First-principles data

Zr6CoGa2 (P-62m), (11-21) surface | r²SCAN | γ_surf 1.75 J/m^2
Ca3LaGe2 (Pmc21), (021) surface | PBEsol | γ_surf 0.77 J/m^2
AgZn2AlTe4 (I-42m), (001) slab | r²SCAN+rVV10 | γ_surf 0.48 J/m^2
ordered ZnTe0.5Se0.5 (R3m), (11-20) slab | r²SCAN | γ_surf 0.30 J/m^2
Sc5AsSe5 (C2/m), (101) slab | r²SCAN | γ_surf 0.57 J/m^2
lead(IV) oxide (Pnma), (101) slab | r²SCAN | γ_surf 0.52 J/m^2
Ca3Au2Bi (P-3m1), (01-12) surface | r²SCAN+rVV10 | γ_surf 0.75 J/m^2
ordered CdSe0.5S0.5 (I-42d), (110) slab | r²SCAN+rVV10 | γ_surf 0.52 J/m^2
magnesium metavanadate (P-1), (100) slab | r²SCAN+U | γ_surf 0.68 J/m^2
Sc2GaAs (Cmcm), (010) slab | r²SCAN | γ_surf 0.82 J/m^2
Cu2MgIn2S5 (Cm), (312) slab | r²SCAN+rVV10 | γ_surf 0.69 J/m^2
Cu2CdSiSe4 (Pmn21), (110) surface | r²SCAN+rVV10 | γ_surf 0.38 J/m^2
Ag2HgSiTe4 (I-42m), (102) slab | r²SCAN+rVV10 | γ_surf 0.37 J/m^2
Sr2HfO4 (P4_2/ncm), (110) slab | r²SCAN | γ_surf 1.13 J/m^2
MgHgZn2S4 (I-42m), (102) slab | r²SCAN | γ_surf 0.48 J/m^2
Sr2Zn3(PO4)2(TeO3)2 (P2_1/c), (013) slab | r²SCAN | γ_surf 0.79 J/m^2